r²SCAN predicts that W3Co2Al3 (P-62m) (+2.4% biaxial strain in the (11-20) plane, other dimensions held) has a density of states within about 0.2 eV of the Fermi level of 0.647 states/eV per atom, an energy relative to the unstrained cell of 24.24 meV/atom and a mean in-plane stress, positive in tension of 10.74 GPa.
GGA-PBEsol predicts that SrAuAl (#62) (in the CaAuAl lattice) has a density of states within about 0.4 eV of the Fermi level of 0.436 states/eV per atom.
GGA-PBEsol gives Au$_2$CoSn (#123) a magnetic moment of 0.4 μB/atom.
rMS-RPBEl predicts that kagome FeGe has a density of states within about 0.2 eV of the Fermi level of 0.641 states/eV per atom, a spin polarisation near the Fermi level of -40.11 % and a largest spin moment on one atom of 1.501 μB. In the lab, it shows an ordered moment of 1.67 μB (hexagonal, for Fe, 4.2 K).